Calculated properties

crystal & symmetry & case & theory & remark & result \\
\hline
ordered In$_{0.5}$Al$_{0.5}$P & P-4m2, No. 115 & substitutional cerium impurity at the indium site & r2SCAN with HSE06 band edges & less sure for a partly filled d or f shell; not checked against measurements & charge-state transition level (0/+) referenced to the VBM 0.36 eV; charge-state transition level (0/+) under the CBM 1.91 eV \\
rutile GeO2 & P42/mnm & Hg on Ge's site, net spin 1 μB at charge -1 and 0 μB at charge -2 & HISS & this method missed its lab check & charge-state transition level (2-/-) referenced to the VBM 2.90 eV; charge-state transition level (2-/-) under the CBM 2.14 eV \\
InAl7N8 & Cm & interstitial Pt, an ordered alloy & r2SCAN with HSE06 band edges & a lower state may be missing; spin-orbit coupling matters here, and is left out; less sure for a partly filled d or f shell; an unsure finite-size correction; the host's gap may be too narrow & charge-state transition level (2+/4+) referenced to the VBM 0.58 eV; charge-state transition level (2+/4+) under the CBM 3.95 eV; charge-state transition level (+/2+) referenced to the VBM 1.03 eV; charge-state transition level (+/2+) under the CBM 3.50 eV \\
zinc-blende InP & F-43m, No. 216 & complex formed by phosphorus on the indium site and phosphorus on the indium site, most stable configuration of each charge state & r²SCAN & - & charge-state transition level (0/2+) referenced to the VBM 0.87 eV; dε(+2/0)/dP, referenced to the VBM 8 meV/GPa; pressure coefficient of the (+2/0) transition level relative to the conduction band, as depth below the CBM 77 meV/GPa \\
rutile SnO$_{2}$ & - & vacancy on the tin sublattice, total magnetic moment 0 μB for q = 0 and 1 μB for q = -1, metastable configuration at q = 0 & DD-r2SCAN & the same atoms are lower as another defect & charge-state transition level (-/0) referenced to the VBM 1.71 eV; charge-state transition level (-/0) under the CBM 2.28 eV \\
adsorbed Ni adatom on a free-standing single puckered layer of GeSe & - & - & dielectric-dependent range-separated hybrid r2SCAN & depends on the cell's size; an unsure charge correction; a charge is only barely stable; such values missed their lab check & charge-state transition level (+/2+) referenced to the VBM 0.01 eV; charge-state transition level (+/2+) under the CBM 2.65 eV; (+2/+1) charge transition level relative to the vacuum level -5.51 eV \\
bixbyite In2O3 & Ia-3 & N on O's site next to Ti on In's site, in its lowest form at each charge & HSE & not checked against measurements & charge-state transition level (2+/3+) referenced to the VBM 1.08 eV \\
LiNbO3-type LiTaO$_{3}$ & - & substitutional niobium impurity at the tantalum site & r2SCAN with HSE06 band edges & less sure for a partly filled d or f shell; the carriers may be the host's own; a charge may not be stable; the host's gap is unsure & charge-state transition level (0/3+) referenced to the VBM 0.85 eV; charge-state transition level (0/3+) under the CBM 4.59 eV \\
additional iridium atom in the amorphous MgSiO$_{3}$ matrix & - & averaged over the lowest-energy site in each cell & HSE06 on r2SCAN geometries & not checked against measurements; a learned potential made the glass & charge-state transition level (2+/3+) referenced to the VBM 2.12 eV; charge-state transition level (+/2+) referenced to the VBM 2.17 eV; charge-state transition level (0/+) referenced to the VBM 2.83 eV; charge-state transition level (-/0) referenced to the VBM 3.64 eV \\
alpha-Sb$_{2}$Te$_{3}$ & - & substitutional bromine impurity at the tellurium site, at the 3a Wyckoff position with 6 Sb nearest neighbours, average distance 3.17 Å & DD-RSH-CAM + a hydrogenic model with r2SCAN's band mass & an unsure finite-size correction; spin-orbit coupling matters here, and is left out; this method missed its lab check & charge-state transition level (0/+) referenced to the VBM 0.28 eV; charge-state transition level (0/+) under the CBM 0.00 eV \\
B-Ta2O5 & C2/c & B on O's site, on the 8f site with 2 Ta neighbours at a mean 1.92 Å & r2SCAN with HSE06 band edges & an unsure finite-size correction; the host's gap is unsure & charge-state transition level (3+/5+) referenced to the VBM 3.46 eV; charge-state transition level (3+/5+) under the CBM 1.29 eV \\
wurtzite BeO & P63mc & Pt on Be's site & HSE & spin-orbit coupling matters here, and is left out; less sure for a partly filled d or f shell; the host's gap may be too narrow & charge-state transition level (2-/-) referenced to the VBM 5.89 eV; charge-state transition level (2-/-) under the CBM 3.68 eV; charge-state transition level (4-/2-) referenced to the VBM 8.21 eV; charge-state transition level (4-/2-) under the CBM 1.36 eV \\
rhombohedral BaTiO3 & R3m & Pt on Ba's site & G0W0@r2SCAN + r2SCAN relaxation energies & spin-orbit coupling matters here, and is left out; less sure for a partly filled d or f shell; a charge may not be stable; the host's gap is unsure; not converged with the cell's size; not checked against measurements & charge-state transition level (+/2+) referenced to the VBM 1.36 eV; charge-state transition level (0/+) referenced to the VBM 1.60 eV \\
wurtzite GaN & P63mc & Cd on Ga's site next to Mg on Ga's site, net spin 1 μB at charge -1 and 0 μB at charge -2 & HSE & the pair isn't bound at some charges & charge-state transition level (2-/-) referenced to the VBM 1.13 eV; charge-state transition level (2-/-) under the CBM 2.08 eV \\
diamond-cubic Ge & Fd-3m, No. 227 & complex formed by a substitutional nitrogen dopant and a substitutional indium dopant, most stable configuration of each charge state & DD-r2SCAN & - & charge-state transition level (-/0) referenced to the VBM 0.45 eV; dε(0/-1)/dP, referenced to the VBM 26 meV/GPa; pressure coefficient of the (0/-1) transition level relative to the conduction band, as depth below the CBM 23 meV/GPa \\
ordered AlSb$_{0.75}$As$_{0.25}$ & P-43m, No. 215 & substitutional carbon impurity at the antimony site, alloy with ordered site occupancies & r2SCAN+rVV10 with HSE06 band edges + a hydrogenic model with r2SCAN's band mass & spin-orbit coupling matters here, and is left out; this method missed its lab check & charge-state transition level (-/0) referenced to the VBM 0.06 eV; charge-state transition level (-/0) under the CBM 1.36 eV \\
stibnite Sb2S3 & Pnma & Sn on S's site, on the 4c site with 3 Sb neighbours at a mean 2.75 Å & G0W0@r2SCAN + r2SCAN+rVV10 relaxation energies & not converged with the cell's size; not checked against measurements & charge-state transition level (2+/4+) referenced to the VBM 0.85 eV; charge-state transition level (0/2+) referenced to the VBM 0.89 eV \\
wurtzite AlN & P6$_{3}$mc, No. 186 & complex formed by a substitutional zirconium impurity at the aluminum site and a substitutional zinc impurity at the aluminum site, most stable configuration of each charge state & HSE & not checked against measurements & charge-state transition level (0/+) referenced to the VBM 0.41 eV; dε(+1/0)/dP, referenced to the VBM -2 meV/GPa; pressure coefficient of the (+1/0) transition level relative to the conduction band, as depth below the CBM 46 meV/GPa \\
CaF$_{2}$ & Fm-3m, No. 225 & substitutional niobium impurity at the calcium site & DD-RSH-CAM & less sure for a partly filled d or f shell; the host's gap may be too wide & charge-state transition level (2+/3+) referenced to the VBM 5.89 eV; charge-state transition level (2+/3+) under the CBM 7.45 eV; charge-state transition level (+/2+) referenced to the VBM 7.36 eV; charge-state transition level (+/2+) under the CBM 5.98 eV; charge-state transition level (0/+) referenced to the VBM 10.99 eV; charge-state transition level (0/+) under the CBM 2.36 eV \\
Ag on Mo's site in free-standing monolayer 2H-MoTe2 & - & - & rev-vdW-DF2 & such values missed their lab check & charge-state transition level (0/+) referenced to the VBM 0.18 eV; charge-state transition level (0/+) under the CBM 0.93 eV; (+1/0) charge transition level relative to the vacuum level -4.90 eV; charge-state transition level (-/0) referenced to the VBM 0.78 eV; charge-state transition level (-/0) under the CBM 0.33 eV; (0/-1) charge transition level relative to the vacuum level -4.30 eV \\
C & Fd-3m, No. 227 & complex formed by the vacancy and a substitutional oxygen dopant, most stable configuration of each charge state & r²SCAN & - & charge-state transition level (0/+) referenced to the VBM 1.28 eV; dε(+1/0)/dP, referenced to the VBM -2 meV/GPa; pressure coefficient of the (+1/0) transition level relative to the conduction band, as depth below the CBM 7 meV/GPa \\
alpha-quartz SiO2 & P3221 & interstitial F, net spin 0 μB at charge +1 and 1 μB at charge 0, in a metastable form at charge 0 & HISS & the same atoms are lower as another defect; this method missed its lab check & charge-state transition level (0/+) referenced to the VBM 1.75 eV; charge-state transition level (0/+) under the CBM 7.23 eV \\
As$_{2}$Se$_{3}$ & C2/m, No. 12 & substitutional lead impurity at the arsenic site, 4i lattice site, nearest-neighbour shell of 3 Se atoms, mean separation 2.47 Å & DD-RSH-CAM + a hydrogenic model with r2SCAN's band mass & spin-orbit coupling matters here, and is left out; this method missed its lab check & charge-state transition level (-/0) referenced to the VBM 0.00 eV; charge-state transition level (-/0) under the CBM 0.94 eV \\
B$_{4}$C & Cm, No. 8 & interstitial platinum atom & r2SCAN with HSE06 band edges & a lower state may be missing; spin-orbit coupling matters here, and is left out; less sure for a partly filled d or f shell; the host's gap may be too narrow & charge-state transition level (0/+) referenced to the VBM 1.04 eV; charge-state transition level (0/+) under the CBM 2.76 eV; charge-state transition level (2-/0) referenced to the VBM 3.13 eV; charge-state transition level (2-/0) under the CBM 0.67 eV \\